DFT results

Al3LaNi (space group Pnma)
functional: r2SCAN meta-GGA
elastic constant (C11): 155 GPa
elastic constant (C12): 33.6 GPa
elastic constant (C13): 50.9 GPa
elastic constant (C22): 161 GPa
elastic constant (C23): 53.8 GPa
elastic constant (C33): 158 GPa

PS3Se (space group P21/c)
functional: r2SCAN+rVV10
elastic constant (C44): 16.6 GPa
elastic constant (C55): 8.1 GPa
elastic constant (C66): 8.3 GPa
elastic constant (C15): 4.2 GPa
elastic constant (C25): -2.1 GPa
elastic constant (C35): -7.3 GPa

InRh3S2Sn (space group R-3m)
functional: r2SCAN meta-GGA
elastic constant (C11): 228 GPa
elastic constant (C12): 79.7 GPa
elastic constant (C13): 66.0 GPa
elastic constant (C33): 188 GPa
elastic constant (C44): 55.9 GPa
elastic constant (C14): -12.3 GPa

Al2TiCl8 (space group P21/c)
functional: r2SCAN+U+rVV10
elastic constant (C46): 0.3 GPa

Au2Hf3PtZn3 (space group P-62m)
functional: r2SCAN meta-GGA
elastic constant (C11): 222 GPa
elastic constant (C12): 118 GPa
elastic constant (C13): 137 GPa
elastic constant (C33): 163 GPa
elastic constant (C44): 82.8 GPa

strontium phosphide (space group I-42d)
functional: r2SCAN+rVV10
elastic constant (C11): 80.1 GPa
elastic constant (C12): 13.0 GPa
elastic constant (C13): 17.4 GPa
elastic constant (C33): 83.2 GPa
elastic constant (C44): 21.8 GPa
elastic constant (C66): 16.6 GPa

Mo6Se8Tl (space group R-3)
functional: r2SCAN meta-GGA
elastic constant (C15): -5.4 GPa

O6Ta3Ti (space group R-3)
functional: r2SCAN+U
elastic constant (C11): 273 GPa
elastic constant (C12): 112 GPa
elastic constant (C13): 122 GPa
elastic constant (C33): 285 GPa
elastic constant (C44): 103 GPa
elastic constant (C14): 28.4 GPa

Ir5PdAl6 (space group Cmmm)
functional: r2SCAN meta-GGA
elastic constant (C44): 129 GPa
elastic constant (C55): 130 GPa
elastic constant (C66): 5.1 GPa

Al4Au3La2Zr (space group P-4m2)
functional: r2SCAN meta-GGA
elastic constant (C11): 144 GPa
elastic constant (C12): 73.1 GPa
elastic constant (C13): 73.0 GPa
elastic constant (C33): 133 GPa
elastic constant (C44): 39.4 GPa
elastic constant (C66): 40.4 GPa

RbZnP (space group P-6m2)
functional: r2SCAN+rVV10
elastic constant (C11): 116 GPa
elastic constant (C12): 32.8 GPa
elastic constant (C13): 10.5 GPa
elastic constant (C33): 62.8 GPa
elastic constant (C44): 17.9 GPa

Ca2P3Rh3 (space group Immm)
functional: r2SCAN meta-GGA
elastic constant (C11): 236 GPa
elastic constant (C12): 83.7 GPa
elastic constant (C13): 118 GPa
elastic constant (C22): 181 GPa
elastic constant (C23): 70.0 GPa
elastic constant (C33): 240 GPa